Computed values

When a F–H defect pair (F_O–H_i) in cubic Sc2O3 (defect charge -1, C1 point symmetry) is calculated with DFT (r2SCAN), the length of the shortest H–Sc bond at the defect center in a supercell of 80 lattice sites with single-k-point sampling is 1.956 Å, the length of the shortest F–Sc bond at the defect center in a supercell of 80 lattice sites with single-k-point sampling is 2.183 Å and the total magnetic moment (spin contribution) is 1 Bohr magnetons.